Computed values

According to r2SCAN meta-GGA, MgAgAs (space group P4/nmm, tetragonal) (on the lattice of MgAgSb) has a lowest optical phonon at the zone centre (negative if imaginary) of -54.71 cm⁻¹.

At the r2SCAN meta-GGA level, KLiSnS2 (space group C2/m, monoclinic) shows a lowest optical phonon at the zone centre (negative if imaginary) of 34.41 cm⁻¹.

According to HSE06 hybrid DFT, TiIrRhPt (space group Pmmm) (+3% uniaxial strain along [100], other dimensions held) has a lowest optical phonon at the zone centre (negative if imaginary) of 118.7 cm⁻¹.

According to GGA-PBEsol, ordered ZnS0.4Se0.6 (space group Imm2, orthorhombic) (+1.2% uniaxial strain along [010]) has a lowest optical phonon at the zone centre (negative if imaginary) of 55.77 cm⁻¹, a mean electronic relative permittivity of 6.885 and a long-wavelength refractive index (mean over directions) of 2.624.